According to DFT-HSE06, HgI2Cl (P1) has a HSE06 Fermi surface complexity factor for electrons of 1.5, a smallest principal electron effective mass (HSE06) of 0.54 m0, a largest principal electron effective mass (HSE06) of 5.39 m0, a smallest HSE06-calculated vertical energy difference between the electron band and the next band near the CB edge of 0.59 eV, an assured HSE06 conduction-band complexity factor of 1.4 and an assured m*<sub>DOS</sub>,e (HSE06) of 1.35 m0.

At the DFT-r2SCAN level, ordered BiTa<sub>2.25</sub>Nb<sub>0.75</sub>S<sub>6</sub> (P-62m, #189) (temperature: 300) shows a phonon thermal conductivity along the c axis at room temperature from r2SCAN Boltzmann transport calculations of 1.85 W/mK.

At the DFT-r2SCAN level, Gd<sub>2</sub>MgSiO<sub>6</sub> (P2<sub>1</sub>/c, #14) shows an average volume per atom of 10.5 Å³/atom.

According to r2SCAN+rVV10, ordered Mg<sub>0.5</sub>Cd<sub>0.5</sub>Sb<sub>2</sub> (C2, #5) has a magnetization M of 0.00 Bohr magnetons per atom.

According to DFT-r2SCAN, BiHfTi<sub>2</sub>O<sub>8</sub> (P-42m, #111) has an average volume per atom of 13.4 Å³/atom.

According to DFT-r2SCAN, Ge<sub>4</sub>Si<sub>5</sub>O<sub>18</sub> (C2, #5) has a theoretical density of 3.40 g/cm3, a ΔE vs. competing phases of 37 meV atom⁻¹ and an atomization energy per atom of 5.78 eV/atom.

In the lab, IrSi (Pnma) shows a density of 13.1 g/cm³. According to DFT-r2SCAN, MnP-type IrSi has a theoretical density of 12.95 g/cm3, a ΔE vs. competing phases of -28 meV atom⁻¹, an atomization energy per atom of 6.61 eV/atom and a density of states at the Fermi level of 0.35 per eV per atom.

At the r2SCAN+rVV10 level, PtSiS (Pbca, #61) shows a shear modulus G of 84 GPa and an elastic modulus of 214 GPa.

At the DFT-r2SCAN level, LuCoH<sub>3</sub> (Cmcm, #63) shows a magnetization M of 0.00 Bohr magnetons per atom.

According to r2SCAN+rVV10, Ga<sub>2</sub>GeAs<sub>2</sub> (R3m, #160) has an average volume per atom of 22.6 Å³/atom.

According to r2SCAN+U, FeTiO<sub>3</sub> (Cc, #9) has a magnetization M of 0.00 Bohr magnetons per atom.

At the r2SCAN+U level, MgNi<sub>3</sub>O<sub>7</sub> (R-3, #148) (temperature: 300) shows a r²SCAN+U Boltzmann transport lattice thermal conductivity κ<sub>lat</sub> along [001] at room temperature of 6.16 W/mK.

At the DFT-r2SCAN level, KBa<sub>11</sub>Ru<sub>4</sub>H<sub>24</sub>O<sub>3</sub>F (Pm, #6) shows a theoretical density of 5.28 g/cm3, a ΔE vs. competing phases of 36 meV atom⁻¹ and an atomization energy per atom of 3.61 eV/atom.

At the DFT-PBEsol level, Th<sub>4</sub>C<sub>3</sub> (Pm-3m, #221) shows a magnetization M of 0.00 Bohr magnetons per atom.

At the r2SCAN+rVV10 level, GaGeAsTe (R3m, #160) shows an average volume per atom of 26.9 Å³/atom.

According to DFT-r2SCAN, TcC (I41md) has an average volume per atom of 9.8 Å³/atom.

At the r2SCAN+U level, Sr<sub>2</sub>RhMoO<sub>6</sub> (I4/m, #87) (remark: without LO-TO splitting) shows a highest phonon wavenumber at q = 0 (without LO–TO splitting) of 787 cm^-1.

According to DFT-r2SCAN, Cr2GaB (P63/mmc) has a K<sub>0</sub> of 149 GPa.

At the r2SCAN+rVV10 level, the (301) surface of In4Ga3Al (I4/mmm) shows a surface energy γ of 0.53 J/m^2.

According to DFT-r2SCAN, Li<sub>4</sub>Ca<sub>2</sub>LaTe<sub>2</sub> (P4/nmm, #129) (no spin) has a formation energy per atom of -0.80 eV/atom.

According to r2SCAN+rVV10, ZrTe (P-6m2, #187) has a formation energy per atom of -1.07 eV/atom.

According to DFT-HSE06, Li<sub>5</sub>Cu<sub>4</sub>V<sub>3</sub>S<sub>12</sub> (P222, #16) has a calculated electronic band gap of 2.13 eV.

At the AMSET (on r2SCAN's bands) level, SrAl<sub>2</sub>C<sub>2</sub> (P-3m1, #164) (wavelength: 405, thickness: 400, diameter: 20, bias: 0.8, gap: HSE06, bands: semilocal) shows a μ<sub>n</sub> (photodiode) of 163.8 cm²/Vs and a photodiode hole mobility μ<sub>h</sub> of 41.3 cm²/Vs.

According to Meep, on r2SCAN+U with the gap of HSE06, Nd<sub>2</sub>WO<sub>6</sub> (P2<sub>1</sub>2<sub>1</sub>2<sub>1</sub>, #19) (gap: HSE06) has a reticle-induced offset in best focus between two pitches of 9.2 nm and an image contrast of the mask's dense lines of 99.9 %.

At the DFT-HSE06 level, Tl<sub>2</sub>AgAuGe<sub>2</sub>Te<sub>6</sub> (C2/c, #15) shows a calculated direct band gap of 0.86 eV.

According to r2SCANh, PrNdW2N6 (P21/m) (remark: 4f levels left out) has a calculated direct band gap of 2.77 eV and a bandgap calculated with spin–orbit coupling (SOC) of 2.74 eV.

As measured, Cu2CdSiTe4 (I-42m) has a density of 5.8811 g/cm³ (tetragonal, calculated from X-ray cell). According to r2SCAN+rVV10, stannite Cu<sub>2</sub>CdSiTe<sub>4</sub> has a theoretical density of 5.86 g/cm3, a ΔE vs. competing phases of 8 meV atom⁻¹ and an atomization energy per atom of 3.26 eV/atom.

According to DFT-HSE06, NaBi<sub>2</sub>Sb<sub>3</sub>O<sub>11</sub> (Pn-3, #201) has a calculated electronic band gap of 4.23 eV.

At the r2SCAN+U level, Tl3MoF6 (R-3) shows a calculated electronic band gap of 2.79 eV.

At the DFT-r2SCAN level, Cu<sub>5</sub>Te<sub>4</sub> (P4mm, #99) shows a magnetization M of 0.00 Bohr magnetons per atom.

At the DFT-r2SCAN level, the (201) face of Ti<sub>2</sub>ReB<sub>2</sub> (P4/mbm, #127) shows a surface energy γ of 3.38 J/m^2.

According to DFT-r2SCAN, Cs<sub>2</sub>AgTaTe<sub>4</sub> (Fddd, #70) has a magnetization M of 0.00 Bohr magnetons per atom.